First-principles data

r2SCAN+U predicts that calcium metaniobate (space group Pc) has a mass per unit volume of 4.52 g/cm³ and an energy relative to competing phases of 50 meV per atom. Experimentally, CaNb2O6 (Pbcn) has a density of 4.76 g/cm³ (from XRD lattice parameters).

r2SCAN+D4 predicts that W2O3I4 (space group C2/m) has a mass per unit volume of 6.55 g/cm³, an energy relative to competing phases of 11 meV per atom and a total DOS at the Fermi energy of 0.29 per eV per atom.

r2SCAN gives K2Er2B2SeO10 (space group P21/c) a mass per unit volume of 5.50 g/cm³ and an energy relative to competing phases of 131 meV per atom.

r2SCAN gives Zr2CuSb3 (space group P-4m2) a mass per unit volume of 6.87 g/cm³, a crystal binding energy relative to isolated atoms of 4.21 eV/atom and a total DOS at the Fermi energy of 0.217 per eV per atom.